Simulation summary

monoclinic Hg6Zn3Cd3Se4Te8 (No. 5) by SOGGA (remark: doubtful: it includes the strain energy of another functional's geometry) → mixing energy relative to Hg3Zn3Se2Te4 and Hg3Cd3Se2Te4 in the Pmm2 structure -1.916 meV per atom